First-principles data

CdZn3Te3S (Amm2, no. 38) by PBEsol+D3(BJ) (remark: doubtful: it includes the strain energy of another functional's geometry) → excess enthalpy over a mechanical mixture of Amm2 CdZn3S4 and Amm2 CdZn3Te4 16.43 meV/atom
CdZn3TeS3 (Amm2, no. 38) by HSE06 hybrid DFT (remark: doubtful: it includes the strain energy of another functional's geometry) → excess enthalpy over a mechanical mixture of Amm2 CdZn3S4 and Amm2 CdZn3Te4 84.47 meV/atom